According to GGA-PBE, the (100) surface plane of TaWMo [I4mm, no. 107] (7.9 Å thick layer) has a work function of 3.38 eV.
At the DFT-LDA level, Fe2HfO4 [Fd-3m, no. 227] shows a calculated band gap of 0.00 eV.
According to vdW-DF-cx, WMoVS6 [Cm] has a density of states within about 0.2 eV of the Fermi level of 0.380 states/eV per atom.
According to GGA-PBE, the (001) surface plane of Ta3Ge5Si [C2, no. 5] (20.3 Å thick layer) has a density of states within about 0.2 eV of the Fermi level of 0.478 states/eV per atom.
According to PW91, the (010) surface plane of Mg2ZnSi3N6 [Cm, no. 8] (9.2 Å thick layer) has a calculated smallest direct gap of 1.384 eV.
According to DFT-LDA, Bi at the Nb position (next to 2 S and 4 Se) in NbSSe [Pm, no. 6] (25% Bi doping) has a density of states within about 0.4 eV of the Fermi level of 0.496 states/eV per atom.
At the PBE+D3(BJ) level, a sheet of HfSe2 [P63/mmc] (4 layers) (remark: doubtful: the gap is so narrow that the bands may be crossed or inverted) shows a calculated band gap of 0.11 eV. In the lab, bulk HfSe2 (1T) shows a band gap of 1.1 eV (indirect).
According to HSE06@PBE, SnSiO4 [Cmmm, no. 65] has a calculated band gap of 3.66 eV.